First-principles data

r²SCAN+rVV10 gives Rh2SeSi2 (P21) a volume per atom of 17.7 Å³ per atom.

r2SCAN meta-GGA predicts that CCr5Ge3 (P63/mcm) has a mass density of 6.94 g cm⁻³, a cohesive energy of 4.04 eV/atom and a DOS at the Fermi level of 0.595 per eV per atom.

r2SCAN meta-GGA predicts that Fe2MgSr (I4/mmm) has a highest magnetic moment on any atom of 3.13 μ_B, a magnetisation μ_0M of 0.76 T, a magnitude of the spin polarisation P at the Fermi energy of 15 % and a ferromagnetic stabilization energy relative to the lowest competing magnetic order of 18 meV per magnetic atom.

r2SCAN meta-GGA gives GaGe3N5 (P21) a volume per atom of 12.3 Å³ per atom.

r²SCAN+rVV10 gives La2O6RhY (C2/c) a ΔE_f of -3.10 eV/atom.

r2SCAN meta-GGA predicts that a (21-34) slab of La3O6Sc (R-3) has a specific surface energy of 0.95 J/m^2.

diffusion Monte Carlo on cohesion (with LDA's fixed nodes, against r²SCAN) gives AlTe (R3m) a DMC correction to E_coh of 0.05 eV/atom.

r2SCAN meta-GGA predicts that CoFe2Mn2 (I4/mmm) has a mass density of 7.53 g cm⁻³, a cohesive energy of 4.16 eV/atom and a DOS at the Fermi level of 0.405 per eV per atom.

r²SCAN+rVV10 gives Bi2Hg3P4 (C2/m) a ΔE_f of 0.13 eV/atom.

r²SCAN+rVV10 predicts that ClLaO6S (P-1) (nonmagnetic calculation) has a volume per atom of 14.1 Å³ per atom.

r2SCAN meta-GGA predicts that CuIrO2 (P-1) has a highest magnetic moment on any atom of 0.60 μ_B, a magnetisation μ_0M of 0.00 T and a magnitude of the spin polarisation P at the Fermi energy of 0.00 %.

r²SCAN0 gives CsPO3 (Pnma) a net magnetic moment μ of 0.00 μB/atom.

r²SCAN+U+rVV10 gives O4STi (Pnma) a mass density of 3.29 g cm⁻³ and an energy above the lowest-energy combination of other phases of 75 meV/atom.

r²SCAN+rVV10 gives CrHfTiO7 (C2) a volume per atom of 14.8 Å³ per atom.

r2SCAN meta-GGA predicts that the (0001) surface of LaHg2 (P6/mmm) has a vacuum work function of 2.72 eV.

r²SCAN+U+rVV10 predicts that O8W3 (Cmmm) has a net magnetic moment μ of 0.07 μB/atom.

r2SCAN meta-GGA gives As4ScSr3Y (Pnma) a calculated direct gap E_g^dir of 1.00 eV.

r²SCAN+rVV10 gives a (0 1 2) slab of GaGeInTe (Pmma) a vacuum work function of 4.42 eV.

r²SCAN+DMFT at 600 K with a fixed double counting, paramagnetic predicts that Co3Hf2In2Ir (Pn-3m) (double counting: fixed, bands: r2scan, kelvin: 600) has a paramagnetic DMFT band gap of 0.0 eV, a largest PM-state long-lived site magnetic moment along one axis calculated with DMFT of 0.56 μ_B and a largest single-axis instantaneous local moment from dynamical mean-field theory of 1.46 μ_B.

r²SCAN+U predicts that Cs2Ni2Mo3O12 (P213) (remark: the magnetic order is undecided) has a highest magnetic moment on any atom of 1.72 μ_B, a magnetisation μ_0M of 0.00 T and a ferromagnetic stabilization energy relative to the lowest competing magnetic order of -1 meV per magnetic atom.

r²SCAN+rVV10 predicts that LaNbS6Sc2 (R-3m) has a calculated energy gap of 0.38 eV.

r2SCAN meta-GGA predicts that Be4C3Si (I-4m2) has a net magnetic moment μ of 0.00 μB/atom.

r²SCAN+rVV10 predicts that AlInMnSe4 (I-4) has a ΔE_f of -0.87 eV/atom.

r2SCAN meta-GGA gives NbO6SrW (P42/mmc) a net magnetic moment μ of 0.00 μB/atom.